First-principles data

With GW (G₀W₀@HSE06), we obtain for BaAl2SiSe6 (P1) (ε_biax = -1.2% in the (010) plane) a theoretical min. direct gap of 3.993 eV.
With TASK, we obtain for Ga4Te3Se (P3m1) (shear strain of +2.25% between the [0001] and [11-20] directions) a theoretical min. direct gap of 1.351 eV.
With DFT-PBEsol, we obtain for AgPbAsO4 (P-1) a theoretical min. direct gap of 2.313 eV.
Calculations on SnHfSi2O8 (C2/m) (in the SnGeSi2O8 lattice) with DFT-r2SCAN yield a theoretical min. direct gap of 4.346 eV.
With evGW@r2SCAN, we obtain for CuBC4N4 (P-43m) (-2.4% biaxial strain in the (001) plane) a theoretical min. direct gap of 6.433 eV.
With HISS+SOC, we obtain for Cu2Hg2In2TeS5 (P1) a theoretical min. direct gap of 0.837 eV.
With GFN1-xTB (tight binding), we obtain for GeSi5 (I-4m2) (-3% axial strain along [110] at fixed cross-section) a theoretical min. direct gap of 0.430 eV.
With HISS, we obtain for Zn4SeS2Te (I-4) (ε_biax = +1% in the (100) plane) a theoretical min. direct gap of 2.978 eV.
Calculations on Pb4Se3Te (Cmmm) with DFT-HSE06 yield a theoretical min. direct gap of 0.659 eV.
Calculations on InMoO4F (C2/m) (at a pressure of 6 GPa) with r2SCAN+D3(BJ) yield a theoretical min. direct gap of 4.213 eV.
With DFT-HSE06, we obtain for Sr2ZnCdO2Se2 (Cm) (in the Sr2ZnCdO2Te2 lattice) a theoretical min. direct gap of 2.431 eV.
With B3LYP, we obtain for Mg3Se2Te (Imm2) a theoretical min. direct gap of 3.325 eV.